Task: estimate the DFT-r2SCAN result for a vacancy of O in Si2N2O (space group Cmc21) (charge -2) (remark: such values missed their lab check).
Answer: initial-state N 1s core-level binding-energy shift relative to the perfect crystal (single atom 2.5 Å from the defect center, lower value of the 2 inequivalent sites at that distance) -1.42 eV, initial-state N 1s core-level binding energy shift relative to the pristine crystal for an atom 2.5 Å from the defect center (higher value of 2 inequivalent site types at that distance) -1.01 eV, N 1s XPS binding energy shift from the pristine host (initial-state approximation, one atom 2.6 Å away from the defect center) -1.12 eV, N 1s XPS binding energy shift from the pristine host (initial-state approximation, one atom 2.7 Å away from the defect center) -2.07 eV, initial-state N 1s core-level binding-energy shift relative to the perfect crystal (single atom 2.8 Å from the defect center, lower value of the 2 inequivalent sites at that distance) -2.15 eV and initial-state N 1s core-level binding energy shift relative to the pristine crystal for an atom 2.8 Å from the defect center (higher value of 2 inequivalent site types at that distance) -1.36 eV

Q: What does DFT-r2SCAN give for the vacancy–C complex (V_N–C_N) in Al1 N1 (defect charge of +2) (remark: such values missed their lab check)?
A: The N 1s XPS binding energy shift from the pristine host (initial-state approximation, one atom 2.7 Å away from the defect center) is 1.10 eV, the N 1s core-electron binding energy shift ΔCEBE referenced to defect-free bulk (initial-state model, mean of 2 atoms at a distance of 3.5 Å from the defect centre) is 1.27 eV, the N 1s XPS binding energy shift from the pristine host (initial-state approximation, one atom 3.9 Å away from the defect center) is 0.49 eV, the N 1s core-electron binding energy shift ΔCEBE referenced to defect-free bulk (initial-state model, mean of 2 atoms at a distance of 4.1 Å from the defect centre) is 1.26 eV, the N 1s XPS binding energy shift from the pristine host (initial-state approximation, one atom 4.4 Å away from the defect center) is 1.07 eV and the N 1s XPS binding energy shift from the pristine host (initial-state approximation, one atom 6.1 Å away from the defect center) is 1.53 eV.

Task: estimate the DFT-r2SCAN result for F on N's site in wurtzite GaN (space group P63mc) (charge 0) (remark: such values missed their lab check).
Answer: N 1s core-electron binding energy shift ΔCEBE referenced to defect-free bulk (initial-state model, mean of 2 atoms at a distance of 2.6 Å from the defect centre) -0.03 eV, N 1s XPS binding energy shift from the pristine host (initial-state approximation, one atom 2.8 Å away from the defect center) -0.01 eV, N 1s XPS binding energy shift from the pristine host (initial-state approximation, one atom 2.9 Å away from the defect center) 0.10 eV, N 1s XPS binding energy shift from the pristine host (initial-state approximation, one atom 3.0 Å away from the defect center) 0.24 eV, N 1s XPS binding energy shift from the pristine host (initial-state approximation, one atom 3.3 Å away from the defect center) 0.25 eV and N 1s XPS binding energy shift from the pristine host (initial-state approximation, one atom 3.4 Å away from the defect center) 0.32 eV

Task: estimate the DFT-r2SCAN result for a Si-on-B substitution in h-BN (space group P6_3/mmc, No. 194) (+1 charge state, lattice parameters fixed at experimental values) (remark: such values missed their lab check).
Answer: N 1s core-electron binding energy shift ΔCEBE referenced to defect-free bulk (initial-state model, mean of 3 atoms at a distance of 1.7 Å from the defect centre) 0.87 eV, N 1s XPS binding energy shift from the pristine host (initial-state approximation, one atom 2.0 Å away from the defect center) 2.75 eV, N 1s core-electron binding energy shift ΔCEBE referenced to defect-free bulk (initial-state model, mean of 2 atoms at a distance of 3.0 Å from the defect centre) 0.92 eV and N 1s core-electron binding energy shift ΔCEBE referenced to defect-free bulk (initial-state model, mean of 4 atoms at a distance of 3.5 Å from the defect centre) 1.08 eV

Task: estimate the DFT-r2SCAN result for the Mg–C complex (Mg_Si–C_N) in beta-Si3N4 (charge state -1, at the N site with 3 Si neighbors at 1.73 Å) (remark: such values missed their lab check).
Answer: N 1s XPS binding energy shift from the pristine host (initial-state approximation, one atom 3.5 Å away from the defect center) -0.60 eV and N 1s XPS binding energy shift from the pristine host (initial-state approximation, one atom 3.7 Å away from the defect center) -0.62 eV